Simulation summary

Compound  Functional  Remark  Formation energy relative to CH₄(g), NH₃(g) and H₂(g) [eV]
CH3NH adsorbed on Co/Si-terminated CoSi2(110)  optB88-vdW//rev-vdW-DF2  the same calculation in rev-vdW-DF2 missed its lab check  -0.31